Calculated properties

We ran transition-state theory on HSE06-D3(BJ)//r2SCAN+rVV10 on the reaction H* + H* → H2(g) (recombinative desorption) at neighbouring atoms of two dimers in one row (Si-H and Si-H) on otherwise clean Si(001)-2×1 with one C atom replacing the atom at the nearest equivalent top site not bonded to the site (2.36 nm² supercell) (remark: r2SCAN+rVV10 missed its lab check on barriers; a bare dimer is flat rather than buckled in some state; a state with two lone dangling bonds may have a lower, spin-polarized form) and found that its log10 of the rate constant in s⁻¹ at 400 °C is -2.6, its log10 of the rate constant in s⁻¹ at 600 °C is 1.2, its log10 of the rate constant in s⁻¹ at 800 °C is 3.6 and its log10 of the rate constant in s⁻¹ at 1000 °C is 5.2.